Simulation summary

Crystal	System	Functional	Remark	Result
amorphous GaZnO_x (Ga/Zn = 1/2)	O atom (neighbours Ga at 1.82 Å (which has 4 O), Zn at 1.92 Å (4 O), Zn at 1.93 Å (4 O); 2.99 Å from the defect) at an O vacancy (charge 0; the missing O was bonded to 4 Zn; nearest metals Zn at 1.5 Å, Zn at 1.5 Å, Zn at 1.8 Å, Ga at 2.9 Å and Zn at 3.0 Å)	LAK ΔSCF on r2SCAN geometries	not checked against measurements; a learned potential made the glass	O 1s XPS binding energy shift vs. the mean over O atoms in the defect-free film -0.69 eV
gaseous CHClBr	name: bromochloromethyl radical	ωB97M-V//ωB97X-D3(BJ)	-	C 2p contribution to the orbital from which the electron is removed in vertical ionisation 57 %; Br 4p contribution to the orbital from which the electron is removed in vertical ionisation 20 %; Cl 3p contribution to the orbital from which the electron is removed in vertical ionisation 18 %; portion of the vertically ionised orbital falling outside the shells occupied in the free atoms 4 %; RMS radius of the vertically ionized orbital 1.6 Å
OH-terminated α-cristobalite SiO2(101), 4.9 single SiOH/nm²	reaction Hf-O-H* + Ti(OMe)4 → Hf-O-Ti(OMe)3* + MeOH (next cycle's ligand exchange; following O-H* + HfCl4 → O-HfCl3* + HCl and then O-HfCl3* + H2O → O-HfCl2(OH)* + HCl and then O-HfCl2(OH)* + H2O → O-HfCl(OH)2* + HCl and then O-HfCl(OH)2* + H2O → O-Hf(OH)3* + HCl; the grafted Hf is bonded to one O and one OH of the surface), in-plane supercell area 1.63 nm²	r2SCAN+rVV10	-	Bader charge of reacting H (TS) 0.63 e; Bader charge of reacting Ti (TS) 2.27 e
the aqueous cleavage of the Si-O bond of Si(CH3)2(OH)-OH (a cluster model of a low-k organosilicate) by H3PO4	3 further explicit waters, etchant at 1 mol/L, direct path with no adduct	ωB97M-V/C-PCM//B3LYP-D4	this method missed its lab check	Gibbs free energy barrier at 25 °C (largest rise from the reactants or any preceding minimum) 92.9 kJ mol⁻¹; lg(k/s⁻¹) per bond from Eyring theory at 25 °C and c(etchant) = 1 mol/L -3.5
CH2CH2CH2CHCHCH ring adsorbed on Mo(321)	-	optB88-vdW//rev-vdW-DF2	the same calculation in rev-vdW-DF2 missed its lab check	formation energy relative to CH4(g) and H2(g) 3.38 eV
a-In–Ga–Zn–O with cation ratio In:Ga:Zn = 1:1:2	O atom (bonded to 1 In, 1 Ga and 1 Zn; 3.19 Å from the defect) at an O vacancy holding one H (charge -1; as H on metal; the missing O was bonded to 1 In and 2 Zn; nearest metals Zn at 1.6 Å, Zn at 1.9 Å, In at 2.0 Å, Zn at 3.0 Å and Zn at 3.1 Å)	LAK on r2SCAN geometries	such values missed their lab check; a learned potential made the glass; it may ionize in a larger cell; metals trap two of the electrons, and in HSE06 such forms are almost never as stable as charge +1	¹⁷O quadrupolar coupling constant C_Q 4.09 MHz
Al/Al(111), single adatom at an A-type step with alternating Al and Mn edge atoms	-	transition-state theory on PBEsol	the same calculation in r2SCAN+rVV10 missed its lab check on barriers; the added element's arrangement is assumed; only a scale, as the barrier is under 3 kT	single-path rate of adatom descent at the step via the hopping mechanism at 25 °C 2.6e+12 s⁻¹; single-path rate of adatom descent at the step via the hopping mechanism at 100 °C 2.6e+12 s⁻¹; single-path rate of adatom descent at the step via the hopping mechanism at 250 °C 2.6e+12 s⁻¹; single-path rate of adatom descent at the step via the hopping mechanism at 400 °C 2.6e+12 s⁻¹
single Zn dopant replacing a host atom 2.3 Å under the Pd(111) surface	-	rev-vdW-DF2	this method missed its lab check on pure metals	substitution energy of Zn for Pd relative to bulk Zn and bulk Pd -1.57 eV; E_seg (vs. equivalent site 4.5 Å deep, negative when this site is preferred) -0.10 eV